Simulation summary

At the r2SCAN, with a core hole level, InSiHSe4 (P2) (element: Se) shows a site-averaged selenium 3d5/2 XPS binding energy calculated with a core hole of 53.98 eV and a range of Se 3d5/2 core-level binding energies across sites of 2.54 eV.